Simulation summary

GdRhPt (Imma) by r2SCAN → site moments (Gd) 7.14 μB, site moments (Rh) -0.11 μB, site moments (Pt) -0.04 μB
CsK2NpCl6 (P21/c) by r²SCAN+U → site moments (Np) 3.70 μB
MnPdPt2 (P4/mmm) by r2SCAN → site moments (Mn) 4.09 μB, site moments (Pd) 0.26 μB, site moments (Pt) 0.24 μB
Y3Sc (Pmmn) by r2SCAN → site moments (Sc) 0.59 μB
Na2NiIO6 (C2/m) by r2SCAN → site moments (Ni) 1.86 μB
BaCo12B6 (R-3m) by r2SCAN → site moments (Ba) -0.06 μB, site moments (B) -0.08 μB
Na2LiMnCl6 (P1) by r²SCAN+U → site moments (Mn) 3.80 μB
U2HfSe6 (C2/m) by r²SCAN+rVV10 → site moments (U) 1.98 μB
CePt2B (P6222) by r2SCAN → site moments (Ce) 0.92 μB
TiNiIrZn (F-43m) by r2SCAN → site moments (Ti) 0.03 μB, site moments (Ni) 0.27 μB, site moments (Ir) 0.08 μB
AlRhIrO6 (P-31c) by r2SCAN → site moments (Rh) 0.40 μB, site moments (Ir) 0.72 μB, site moments (O) 0.22 μB
CoCrGeO6 (P42nm) by r²SCAN+U → site moments (Co) -0.15 μB, site moments (Cr) 1.50 μB
Tl3Np3TiS8 (R-3m) by r²SCAN+rVV10 → site moments (Np) 3.50 μB, site moments (Ti) 0.42 μB
BaScCr2O8 (P-3m1) by r²SCAN+U → site moments (Cr) 0.43 μB
RbLiRuCl6 (P312) by r²SCAN+rVV10 → site moments (Ru) 1.33 μB, site moments (Cl) 0.05 μB
Sc4CoAs (Pnma) by r2SCAN → site moments (Co) 0.44 μB
Ba2ZnSbO6 (Fm-3m) by r2SCAN → site moments (O) 0.16 μB
V6MoMn5 (Immm) by r2SCAN → site moments (Mo) 0.74 μB
MnFeAlS4 (P4122) by r2SCAN → site moments (Mn) 3.97 μB, site moments (Fe) -3.75 μB
Zr2Ni9Cu (P4/mmm) by r2SCAN → site moments (Zr) -0.04 μB, site moments (Cu) 0.05 μB
SrEuH2I2 (P4mm) by r²SCAN+rVV10 → site moments (Eu) 6.73 μB
TiNbCo2 (P4/mmm) by r2SCAN → site moments (Ti) -0.22 μB, site moments (Nb) 0.26 μB, site moments (Co) 1.57 μB
NpBr3F (Ima2) by r²SCAN+rVV10 → site moments (Np) 2.46 μB
Cs3U2NpSe6 (C2/m) by r²SCAN+rVV10 → site moments (U) 2.67 μB, site moments (Np) 3.77 μB
Sc6FeIn2 (P-62m) by r2SCAN → site moments (Fe) -2.24 μB, site moments (In) -0.04 μB
Ta2Co3Ni3 (Pmmm) by r2SCAN → site moments (Ta) -0.11 μB
CaNbF6 (C2) by r2SCAN → site moments (Nb) 0.49 μB
Ta3Mn4Ga (P4/mmm) by r2SCAN → site moments (Ga) -0.11 μB
Nb2VGe2 (P4/mbm) by r2SCAN → site moments (Nb) -0.16 μB, site moments (V) 1.19 μB
TaCo3 (I4/mmm) by r2SCAN → site moments (Ta) -0.24 μB
NiPd14In (Amm2) by r2SCAN → site moments (Ni) 1.11 μB
Ag3F4 (I-42d) by r2SCAN → site moments (F) 0.09 μB